Formula  Symmetry  Case  Theory  Harmonic mean of the directional hole effective masses [m₀]  Energy difference ΔE with respect to the unstrained lattice [meV atom⁻¹]  Average in-plane stress (σ$_{xx}$ + σ$_{yy}$)/2 (tensile > 0) [GPa]
InYAl$_{2}$N$_{4}$  P$\bar{4}$2m, No. 111  +1% biaxial strain in the (110) plane  PBE  1.432  2.157  2.835